DFT results

At the r2SCAN level, PtAgCu2 (P2/m) shows a volume of 14.0 Å³ per atom.
At the r2SCAN level, intermetallic V$_2$Co$_3$Ni (No. 65) (at 2.5 GPa) shows a lattice constant a of 3.570 Å, a lattice constant b of 10.81 Å, a lattice constant c of 3.360 Å, a density of 8.639 g/cm³, a mean distance to the nearest neighbour of 2.426 Å and a shortest distance from Ni to its first shell of neighbours of 2.451 Å.
According to PBEsol, SrCaO4 (C2) (-1.5% biaxial strain in the (001) plane) has a volume of 13.5 Å³ per atom.
According to PET-MAD-S 1.6+D3(BJ) (machine-learned potential), Ga$_7$AlAs$_7$Sb (No. 160) has an energy of formation of -0.42 eV per atom.
According to MS-B86bl, Zr2PdSb3 (P-4m2) (+3% biaxial strain in the (001) plane, other dimensions held) has a density of states within about 0.2 eV of the Fermi level of 0.562 states/eV per atom, an energy relative to the unstrained cell of 27.40 meV/atom and a mean in-plane stress, positive in tension of 6.161 GPa.
At the PBEsol level, Au3TaSe4 (P-43m) (remark: doubtful: two programs disagree under PBEsol) shows a mean electron mass of 0.17 electron masses.
At the PET-OMat-S (machine-learned potential) level, Ag2SnS2Se (Cmc21) shows a volume of 26.2 Å³ per atom.
According to HSE06+D3(BJ), BiSbSTeSe (No. 8) has a computed band gap of 0.59 eV.